## Ag8Ga (space group I4/mmm, tetragonal)
GFN1-xTB (tight binding) results
lowest q = 0 optical phonon frequency ν_opt (minus sign if imaginary): 66.34 cm^-1

## HfFeAl5 (space group P4/mmm, tetragonal)
MACE-MPA-0 (machine-learned potential) results
lowest q = 0 optical phonon frequency ν_opt (minus sign if imaginary): 154.5 cm^-1

## LaAu4Al3 (space group P4/mmm, tetragonal)
HSE06 hybrid DFT results
lowest q = 0 optical phonon frequency ν_opt (minus sign if imaginary): 42.46 cm^-1

## Lu4Si3GeO14 (space group R-3m)
MACE-MPA-0 (machine-learned potential) results
lowest q = 0 optical phonon frequency ν_opt (minus sign if imaginary): -28.89 cm^-1

## Y2Cu4As5 (space group I4/mmm, tetragonal)
PET-OMAD-S (machine-learned potential) results
lowest q = 0 optical phonon frequency ν_opt (minus sign if imaginary): 50.19 cm^-1

## Cs4MgCdSn2 (space group C2/m, monoclinic)
SOGGA results
lowest q = 0 optical phonon frequency ν_opt (minus sign if imaginary): 35.21 cm^-1

## Lu6In2N (space group Fm-3m, cubic)
r2SCAN meta-GGA results
lowest q = 0 optical phonon frequency ν_opt (minus sign if imaginary): 21.07 cm^-1

## hcp Ta (space group P63/mmc)
PET-OMat-S (machine-learned potential) results
lowest q = 0 optical phonon frequency ν_opt (minus sign if imaginary): -68.68 cm^-1

## C20H14N2S6 (space group P21/c), at 4.5 GPa
HSE06+D3(BJ) results
lowest q = 0 optical phonon frequency ν_opt (minus sign if imaginary): 46.59 cm^-1

## TiTa2W8 (space group C2/m, monoclinic)
EAM (force field) results
lowest q = 0 optical phonon frequency ν_opt (minus sign if imaginary): 95.43 cm^-1

## Cs3KAg2Sb2 (space group Pm)
PET-MAD-S 1.6+D3(BJ) (machine-learned potential) results
lowest q = 0 optical phonon frequency ν_opt (minus sign if imaginary): 36.46 cm^-1

## Mg2Hg3Zn2Se7 (space group R3m, rhombohedral)
SevenNet-0 (machine-learned potential) results
lowest q = 0 optical phonon frequency ν_opt (minus sign if imaginary): 13.98 cm^-1